Simulation summary

Within a learned potential, at 300 K with vibrations, on a structure that the potential relaxed and DFT didn't, ScAuO₂ (space group R3̄m) is found to have a mean atomic volume at T = 300 K from a machine-learned force field with lattice vibrations of 13.71 Å^3/atom.